DFT results

Task: estimate the PET-OMat-S (machine-learned potential) result for the (11-20) surface of MoRu [P-6m2] (5.5 Å film).
Answer: surface energy 2.5 J/m²

Task: estimate the DFT (PBEsol) result for the (100) surface of orthorhombic PdSe2 [Pbca] (15.8 Å film) (remark: doubtful: it includes the strain energy of another functional's geometry).
Answer: surface energy 0.5 J/m²

Task: estimate the PET-OMat-S (machine-learned potential) result for a (100)-oriented surface of tetragonal Hf₃Ge₂ [P4/mbm] (3.5 Å film).
Answer: surface energy 2.1 J/m²

Q: What does DFT (PBE) give for the (0001) surface of C40 NbSi2 [P6222] (4.4 Å film) (remark: doubtful: it includes the strain energy of another functional's geometry)?
A: The surface energy is 2.2 J/m².

Q: What does r²SCAN+rVV10 give for a (001)-oriented surface of tetragonal HfNi₄As₂ [P4₂/mnm] (5.6 Å film) (remark: doubtful: it includes the strain energy of another functional's geometry)?
A: The surface energy is 2.0 J/m².

Task: estimate the DFT-LDA result for the (110) surface of tetragonal LaC2 [I4/mmm] (8.4 Å film).
Answer: surface energy 0.8 J/m²

Q: What does DFT (PBEsol) give for a (110)-oriented surface of ZnTe (8.7 Å film) (remark: doubtful: it includes the strain energy of another functional's geometry)?
A: The surface energy is 0.3 J/m².
Experimentally, it has a surface energy of 0.56 J/m² ((110) face, fracture energy, fracture experiments).

Q: What does DFT (PBE) give for a (112̄0)-oriented surface of rhombohedral PbCdTe₂ [R3̄m] (6.7 Å film)?
A: The surface energy is 0.3 J/m².